At the DFT-r2SCAN level, half-Heusler SnInLi shows a Re(ε) at 633 nm of 12 and an optical dielectric constant (imaginary part, 633 nm) of 21. At the DFT-r2SCAN level, ordered Zr0.5Ti0.5Co [Cmcm] shows a Re(ε) at 633 nm of 11 and an optical dielectric constant (imaginary part, 633 nm) of 19.